mackinawite (FeS) (space group #129), freestanding sheet, thickness of 3 layers; PBE+rVV10L (remark: doubtful); electron work function: 4.91 eV
monoclinic Co₃Ni₂Si₁₀(001) (space group #12), 8.0 Å thick film; r2SCAN+rVV10; electron work function: 5.20 eV
TaW, (100) film, about 8 Å thick; PBE; electron work function: 4.00 eV
TiSe2, sheet; RPBE; electron work function: 5.27 eV
monoclinic WSTe (space group #6), freestanding sheet, thickness of 2 layers; PBE+D3(BJ) (remark: doubtful); electron work function: 3.95 eV
YSc2N3 (space group Immm), (010) surface, 6.9 Å film; LDA; electron work function: 3.66 eV
tetragonal WGeSi(110) (space group #107), 11.5 Å thick film; PBE; electron work function: 4.32 eV
RuAl, thin film exposing the (110) face, thickness ~11 Å, Ta replacing the outermost Al atoms; WC; electron work function: 4.97 eV
orthorhombic ordered W₀.₅Mo₀.₅N(100) (space group #58), 7.3 Å thick film; PBEsol; electron work function: 4.48 eV
hexagonal CaGa₂(101̄0) (space group #194), 11.7 Å thick film; PBE (remark: doubtful: the cells may differ in a second way, such as a distortion that only some of them made, so their differences needn't come from the stated change); electron work function: 4.17 eV
AuGaAl, thin film exposing the (110) face, thickness ~11 Å, Mg replacing the outermost Al atoms; WC; electron work function: 4.21 eV
trigonal TiS₂ (space group #164), freestanding sheet, thickness of 2 layers; vdW-DF2; electron work function: 6.02 eV